Calculated properties

## amorphous ternary oxide containing gallium and zinc in a mole ratio of 1 to 2, O atom (neighbours Zn at 1.97 Å (which has 4 O), Zn at 1.98 Å (4 O), Zn at 1.99 Å (5 O), Zn at 2.06 Å (4 O); 2.74 Å from the defect) at an O vacancy (charge +1; the missing O was bonded to 1 Ga and 2 Zn; nearest metals Zn at 1.4 Å, Ga at 1.8 Å, Zn at 3.0 Å, Zn at 3.3 Å and Ga at 3.4 Å)
LAK on r2SCAN geometries results
remark: a learned potential made the glass; this form is never the stable one in HSE06
s-like net spin within the atom's PAW radius: 0.005 electrons
p-projected spin density integrated over the atomic PAW sphere: 0.055 electrons

## reaction of RhF6 with N2H4 to form Rh(NH2NH)F5 and HF in the gas phase
transition-state theory with Eckart tunneling on r2SCAN-D4//ωB97X-D3(BJ) results
remark: the same calculation in ωB97M-V missed its lab check on rates; in ωB97M-V at 300 °C it's limited by collisions, so only an upper bound; overstated, as the saddle lies below the reactants
log₁₀ of the rate coefficient in cm³ molecule⁻¹ s⁻¹ at 100 °C in the high-pressure limit: -9.4
log₁₀ of the rate coefficient in cm³ molecule⁻¹ s⁻¹ at 200 °C in the high-pressure limit: -9.3
log₁₀ of the rate coefficient in cm³ molecule⁻¹ s⁻¹ at 300 °C in the high-pressure limit: -9.3
log₁₀ of the rate coefficient in cm³ molecule⁻¹ s⁻¹ at 400 °C in the high-pressure limit: -9.3

## clean (100) surface of TiN, MoCl5 adsorbed on a full inhibitor layer of hexanethiol (bound by HexSH → C6H13S* + ½ H2; 5.6 per nm²), A = 1.78 nm² per cell
rev-vdW-DF2//r2SCAN+rVV10 results
remark: not checked against measurements; the adsorbed precursor is ionized, so this holds only at about one per cell
adsorption energy of the intact molecule, negative when bound: -0.68 eV

## bare W(110), reaction [C2H3O2]* + Ru(tmm)(CO)3 → [C2H3O2]Ru(tmm)(CO)2* + CO (Ru(tmm)(CO)3 = tricarbonyl(trimethylenemethane)ruthenium) at a full inhibitor layer of acetic acid (bound by AcOH → C2H3O2* + ½ H2; 7.4 per nm²), less one molecule per cell,, 1.48 nm² cell, gas at 10 Pa
transition-state theory on optB88-vdW//r2SCAN+rVV10 results
remark: not checked against measurements; a lower path may exist; an unconfirmed saddle; with estimated vibrations
log10(k/s⁻¹) from the adsorbed state at 250 °C: -9.3

## surface reaction SiF_ads + H_ads → HF_ads + Si_ads on Mo(110)
harmonic transition-state theory on optB88-vdW//rev-vdW-DF2 results
remark: the same calculation in rev-vdW-DF2 missed its lab check on barriers
common logarithm of the rate constant of the forward reaction in s⁻¹ per site, at 200 °C and unit coverages: -13.5
common logarithm of the rate constant of the forward reaction in s⁻¹ per site, at 300 °C and unit coverages: -8.7
common logarithm of the rate constant of the forward reaction in s⁻¹ per site, at 400 °C and unit coverages: -5.4
log10 of the reverse rate constant in s⁻¹ at 300 °C, per site at unit coverages: 7.2

## single O-for-W substitution 1.2 Å under the terminating Si plane of tetragonal WSi2(112), O does not stay on-site when relaxed
rev-vdW-DF2 results
remark: this method missed its lab check on pure metals; metastable, as the impurity lies lower away from the site
formation energy of substitutional O on the W site relative to H2O(g) − H2(g) and W(s): 1.51 eV
segregation energy ΔE_seg referenced to a like site 5.1 Å beneath the surface (negative values favour this site): -1.56 eV

## freestanding HfO2 membrane with (010) faces and 6 cation layers, derived from the centrosymmetric Pbcn polymorph, orientation given in the axes of a 4.9 × 5.7 × 5.2 Å cell, both faces clean
r2SCAN+rVV10 results
remark: not checked against measurements
effective coordination number (ECN) in cation layer 1 from the surface, top and bottom averaged: 4.8
effective coordination number (ECN) in cation layer 2 from the surface, top and bottom averaged: 5.8
effective coordination number (ECN) in cation layer 3 from the surface, top and bottom averaged: 5.9

## HCN adsorbed on tetragonal MoSi2(110) with mixed Mo/Si termination
detailed balance with unit sticking on RPBE//rev-vdW-DF2 results
remark: the same calculation in rev-vdW-DF2 missed its lab check on binding energies
log10(k_des/s⁻¹) at 200 °C: 2.3
log10(k_des/s⁻¹) at 300 °C: 5.0
log10(k_des/s⁻¹) at 400 °C: 6.8

## gas-phase ion-pair formation e⁻ + ZnCl(StBu) → ZnCl⁻ + StBu⁺ (rearranged) + e⁻
ωB97M-V//ωB97X-D3(BJ) results
remark: not checked against measurements
thermodynamic energy threshold E_thr at 0 K: 7.56 eV

## interface between two L1_2-Al3Sc(111) slabs with 27.7 interfacial O atoms per nm², layers listed bottom to top, parallel close-packed rows, the two electrodes aligned
DFT-r2SCAN results
remark: an idealized interface; a lower structure may exist
shortest O–Al interatomic distance: 1.86 angstrom
shortest O–Sc interatomic distance: 2.08 angstrom

## gas-phase reaction SiH3Cl + HF → SiH3F + HCl
CCSD(T)//PBE0-D3(BJ) results
reaction enthalpy change, ΔH_rxn (298 K): -38.9 kJ/mol

## polar Pca2₁ phase of Hf0.5Zr0.5O2 with 6.25 cat.% Ce, ε = -2% (biaxial), (111) film, Hf15Zr15Ce2O64 SQS supercell, uniform P reversal, spacer and polar layers trading places
DFT (LDA) results
remark: the same calculation in r2SCAN+rVV10 missed its lab check; real films switch at far lower fields
intrinsic coercive field from the maximum slope of the switching path, forward: 8.9 MV/cm
intrinsic switching field from the maximum slope of the energy path, backward: 8.4 MV/cm

## cyclo-CH2CH2CH2CH2CH2 adsorbed on Ru(10-15)
optB88-vdW//rev-vdW-DF2 results
remark: the same calculation in rev-vdW-DF2 missed its lab check
adsorption energy (negative values indicate binding): -0.79 eV
formation energy (reference species: CH4(g), H2(g)): 2.68 eV

## gaseous SiMe, name: methylsilicon
CCSD(T)//ωB97X-D3(BJ) results
electron affinity E(optimized neutral) − E(optimized anion): 0.84 eV

## rearranged form of amorphous InGaZnO4 with OH, after adsorbing 3.4 HF per nm², removal of one surface atom as ZnF2(g), 1.16 nm² cell
HSE06//r2SCAN+rVV10 results
remark: not checked against measurements; a rebuilt layer, which a real surface needn't reach; an upper bound; one patch of a glass that a learned potential made
E_removal (easiest site found, any ligands from the surface): 3.46 eV

## Si(111), each top Si atom capped by one H, after adsorption of 6.9 H nm⁻², surface area of 1.15 nm² per cell
r2SCAN+rVV10 results
remark: a rebuilt layer, which a real surface needn't reach; this method missed its lab check on level shifts
shift of the vacuum level from the unmodified surface, relative to the potential deep in the slab: 0.10 eV